| Crystal | Space group | System | Method | Remark | Result |
|---|---|---|---|---|---|
| tetragonal SnO$_2$ (P42/mnm) with 3.12% of the O atoms replaced by F (1.7×10²¹ cm⁻³) | - | periodic array of neutral dopants, at the undoped r2SCAN lattice, no spin-orbit coupling | HSE06 on r2SCAN geometries | not checked against measurements | Fermi level above the conduction band edge 1.643 eV |
| a single Cu adatom on Ru(0001) with Si in a quarter of its top layer | - | - | DFT-PBEsol | the added element's arrangement is assumed | distance to the nearest Ru atom (at the easiest hop's saddle) 2.43 Å; height above the clean surface's outermost atom (at the easiest hop's saddle) 1.94 Å; Bader charge (at the easiest hop's saddle) 0.06 e; magnitude of its Hirshfeld spin moment (at the easiest hop's saddle) 0.00 μB |
| amorphous In-Zn-O with In:Zn = 1:2 | - | O atom (bonded to 1 In and 2 Zn; to 2 In and 2 Zn without the defect; 3.87 Å from the defect) at interstitial H (charge +1; as a hydroxyl; nearest metals Zn at 2.4 Å, Zn at 2.6 Å, Zn at 2.6 Å, In at 2.7 Å and In at 2.8 Å) | HSE06 on r2SCAN geometries | such values missed their lab check; a learned potential made the glass | quadrupole coupling C_Q of ¹⁷O 2.34 MHz |
| monoclinic HfO2 | P21/c | S on O's site, on the O site with 3 Hf neighbours at a mean 2.08 Å, net spin 0 μB at charge +8 and 1 μB at charge +7 | DFT-HSE06 | it has rearranged away from the named sites; the same atoms are lower as another defect; one charge is never the lowest (negative U); an unsure charge correction; one vibration describes it poorly; such values missed their lab check | Huang Rhys factor (charge +8, from the geometry of charge +7) 86; effective phonon energy (charge +8, along the +8/+7 configuration coordinate) 33 meV; Huang Rhys factor (charge +7, from the geometry of charge +8) 82; effective phonon energy (charge +7, along the +8/+7 configuration coordinate) 31 meV |
| pristine (100) surface of TiN | - | reaction MoCp2H2 → MoH2(C5H5)* + C5H5* (MoCp2H2 = bis(cyclopentadienyl)dihydridomolybdenum) at a full inhibitor layer of aniline (bound by aniline → C6H6N* + ½ H2; 4.5 per nm²), 1.78 nm² cell, gas at 10 Pa | transition-state theory on rev-vdW-DF2//r2SCAN+rVV10 | not checked against measurements; from a constrained structure, not a true saddle; its electronic state is in doubt; the inhibitors move aside, over an unknown barrier; with estimated vibrations | Arrhenius activation energy of the reaction from the adsorbed state (250 °C) 4.59 eV; log10 of the rate constant of the reaction from the adsorbed state in s⁻¹ (250 °C) -31.9 |
| polar orthorhombic HfO$_2$ whose cation sites are 12.5% Al and 6.25% Ge, with 3.12% of the O sites vacant to compensate | - | stress-free, one quasi-random Hf26Al4Ge2O62 cell | r2SCAN+rVV10 | the polar phase is strongly distorted | effective coordination number of Al 5.3; mean bond length of Al 1.919 Å; effective coordination number of Hf 6.3; mean bond length of Hf 2.111 Å; effective coordination number of Ge 4.4; mean bond length of Ge 1.816 Å |
| amorphous phase of SiO$_2$ | - | one Kr atom, at one cell's lowest site, centred 3.09 Å from the nearest atom of the undisturbed glass, closest contact Kr to O 3.16 Å, at rest | r2SCAN+rVV10 | a learned potential made the glass | harmonic wavenumber of the guest with the glass held still (highest mode) 80 cm-1; harmonic wavenumber of the guest with the glass held still (2nd highest mode) 60 cm-1; harmonic wavenumber of the guest with the glass held still (3rd highest mode) 30 cm-1 |
| the aqueous cleavage of the Si-Si bond of SiH(SiH3)(OH)-SiH3 (a cluster model of silicon) by H3PO4 | - | 3 further explicit waters, etchant at 1 mol/L, direct path with no adduct | ωB97M-V/SMD//B3LYP-D4 | this method missed its lab check | gas-phase electronic part of the Gibbs energy barrier at 25 °C 47.3 kJ/mol; continuum solvation part of the Gibbs energy barrier at 25 °C -6.1 kJ/mol; zero-point part of the Gibbs energy barrier at 25 °C 7.3 kJ/mol; thermal enthalpy part of the Gibbs energy barrier at 25 °C -4.3 kJ/mol; entropic (-TΔS) part of the Gibbs energy barrier at 25 °C 63.4 kJ/mol |
| reaction Rh(acac)(CO)2* → Rh(CO)2* + acac* on Si-terminated MnP-type RhSi(011) (axes b < a < c) | - | acac: acetylacetonate | r2SCAN+rVV10//rev-vdW-DF2 | this method puts whole depositions too far uphill | reaction energy (each species adsorbed separately) -0.94 eV |
| InGaZnO$_4$ | P2/m | Mn$_{Ga}$, Ga and Zn ordered in rows, charge +1, spin 3/2, about Cs symmetry, nucleus: O with 1 Mn at 1.85 Å, 1 Ga at 1.90 Å and 1 Zn at 2.07 Å, 1.85 Å from the atom with the most spin, mean of 2 alike | PBEsol on HSE06 geometries | - | isotropic ¹⁷O hyperfine coupling a -11.1 MHz; axial ¹⁷O hyperfine coupling b (A∥ = a + 2b) 4.10 MHz; quadrupole coupling eQVzz/h of ¹⁷O 5.30 MHz; net spin on the atom (in its Voronoi cell) 0.077 electrons |
| pseudomorphic Au/TaC(100) with a clean substrate surface | - | - | r2SCAN+rVV10 | this method missed its lab check on wetting | energy per atom to add monolayer 1 from the unstrained bulk metal (negative if it wets) 0.63 eV; energy per atom to add monolayer 2 from the unstrained bulk metal -0.14 eV; energy per atom to add monolayer 3 from the unstrained bulk metal -0.02 eV; change in surface energy from the first monolayer, against the bulk metal 1.02 J/m²; binding energy per atom of the first monolayer against free atoms (positive if bound) 3.19 eV |
| Rh/TiN/Rh trilayer of fcc Rh(111) and N-terminated rock-salt TiN(111), 3 atomic planes thick | - | listed from the bottom up, matched at 9:7:9 surface cells, strained by up to 1.2%, each crystal's close-packed rows turned from the last one's by 19° then 19°, the two leads aligned | DFT-r2SCAN | an idealized interface | net Bader charge per area of the lower Rh 4.1 e/nm²; net Bader charge per area of the TiN -8.1 e/nm²; net Bader charge per area of the upper Rh 4.0 e/nm² |
| 4H-SiC | - | Pt$_{Si}$, on the hexagonal site of Si, net spin 0 μB at charge +2 and 1 μB at charge +1 | DFT-HSE06 | - | mass-weighted displacement ΔQ between the charge states (+2/+1) 0.85 amu^½ Å; largest displacement of an atom between the charge states (+2/+1) 0.09 Å |
| (001)-oriented polar orthorhombic HfO$_2$ (space group Pca2_1) between short-circuited (110)-oriented tantalum electrodes | - | 8 cation planes thick, bcc Ta strained to fit the film, abrupt single-domain model, polarization counted from cubic fluorite, at the interface that the polarization points away from | r2SCAN+rVV10 | not checked against measurements | areal density of contacts from the film's O to the electrode's Ta 22.9 per nm²; shortest length of contacts from the film's O to the electrode's Ta 2.11 Å; mean length of contacts from the film's O to the electrode's Ta 2.23 Å; areal density of contacts from the film's Hf to the electrode's Ta 29.3 per nm²; shortest length of contacts from the film's Hf to the electrode's Ta 2.95 Å; mean length of contacts from the film's Hf to the electrode's Ta 3.54 Å |
| Ta(NH$_2$)F$_2$* → TaF$_2$* + NH$_2$* on the N-terminated ε-TaN(10$\bar{1}$1) surface | - | - | RPBE//rev-vdW-DF2 | this method puts whole depositions too far uphill | reaction energy (each species adsorbed separately) -0.24 eV |
| SiGe (F-43m) with Sb on 6.25% of the Si sites (1.5×10²¹ cm⁻³) | - | ordered alloy, periodic array of neutral dopants, at the undoped r2SCAN lattice, no spin-orbit coupling | TASK on r2SCAN geometries | not checked against measurements | band velocity relative to the undoped band's (corrected for the array's band folding, at the Fermi surface) 1; spectral weight kept by the unfolded band (at the Fermi surface) 91 %; share of the band on Sb (at the Fermi surface) 9.1 %; share of the band on the replaced atom before doping (at the Fermi surface) 3.0 % |
| (0001) surface of LaF$_3$ | - | ligand transfer F* + SiCl2(CH3)2 → Cl* + SiFCl(CH3)2, which hands Cl to a top La atom (originally bonded to 9 F), 1.33 nm² cell | ωB97M-V//r2SCAN+rVV10 | r2SCAN+rVV10 missed its lab check on barriers; other bonds change too | activation barrier (from the adsorbed state) 0.61 eV; transition-state energy (relative to the separated reactants) -0.10 eV; reverse barrier (from the adsorbed products) 1.35 eV; overall barrier (largest rise from any state to a later one, desorption included) 0.83 eV |
| the reaction CH2NH2* → CH2* + NH2* on Ni/Si-terminated NiSi(111) | - | - | harmonic transition-state theory on r2SCAN+rVV10//rev-vdW-DF2 | the same calculation in rev-vdW-DF2 missed its lab check on barriers | log10 of the forward rate constant in s⁻¹ (200 °C) 2.3; log10 of the forward rate constant in s⁻¹ (300 °C) 4.3; log10 of the forward rate constant in s⁻¹ (400 °C) 5.7; log10 of the backward rate constant in s⁻¹ (300 °C, per site at unit coverages) -5.5 |
| bixbyite In$_2$O$_3$ | Ia$\bar{3}$ | Li$_{In}$, C2-symmetric In site, charge -2, no free-carrier scattering, 1e20 defects/cm³ | HSE06 (partly with r2SCAN force constants) + T-matrix and Boltzmann transport | the same calculation in r2SCAN missed its lab check on dopants that give free carriers; the change in the bonds probably reaches beyond the atoms calculated; rough, as an atom is too loosely held to be harmonic | mean phonon-defect scattering rate from the mass change alone (0.5 THz) 0.013 ns⁻¹; mean phonon-defect scattering rate from the mass change alone (1 THz) 0.18 ns⁻¹; mean phonon-defect scattering rate from the mass change alone (1.5 THz) 0.85 ns⁻¹; mean phonon-defect scattering rate from the mass change alone (2 THz) 2.4 ns⁻¹; mean phonon-defect scattering rate from the mass change alone (3 THz) 11 ns⁻¹; mean phonon-defect scattering rate from the mass change alone (4 THz) 35 ns⁻¹ |
| β-Si$_3$N$_4$(0001) termination carrying 6.0 NH$_2$ + 6.0 NH per nm² | - | - | HSE06 ΔSCF on r2SCAN+rVV10 geometries | its lab check passed, but had no case like this | core-level Si 2p3/2 binding energy (interior line, about 4 Å deep, from the vacuum level, calibrated to one measured line) 104.68 eV; core-level N 1s binding energy (interior line, about 4 Å deep, from the vacuum level, calibrated to one measured line) 400.44 eV |
| the gas-phase dissociative ionization e⁻ + TaCl5(PH3) → TaCl5⁺ + PH3 + 2 e⁻ | - | - | B2GP-PLYP-D3(BJ)//ωB97X-D3(BJ) | not checked against measurements | thermochemical threshold energy at 0 K 11.01 eV |
| the reaction Mo(cyclo[CCHCHCHCH])* → Mo* + cyclo[CCHCHCHCH]* on Mo(111) | - | - | harmonic transition-state theory on RPBE//rev-vdW-DF2 | the saddle has no imaginary mode on a rigid slab | log10 of the forward rate constant in s⁻¹ (200 °C) 4.6; log10 of the forward rate constant in s⁻¹ (300 °C) 6.0; log10 of the forward rate constant in s⁻¹ (400 °C) 7.0; log10 of the backward rate constant in s⁻¹ (300 °C, per site at unit coverages) 7.3 |
| zinc blende AlN with substitutional O on 12.5% of anions, charge-compensated by cation vacancies on 4.17% of the cation sublattice | - | stress-free, Al46N42O6 cell | DFT-PBEsol | not checked against measurements | energy relative to the wurtzite phase 48.1 meV per formula unit |
| otherwise hydrogen-terminated Si(001) 2x1 surface with rebonded SB-type steps | - | reaction GeCl2(g) → GeCl2* (addition to dangling bonds; the Ge atom bridges the two sites) at two neighbouring rebonded atoms at a step's foot (bare Si and bare Si), 4.73 nm² cell | r2SCAN+rVV10 | not checked against measurements; one of the step's bonds has already formed | adsorption energy before reaction (negative if bound) -2.56 eV |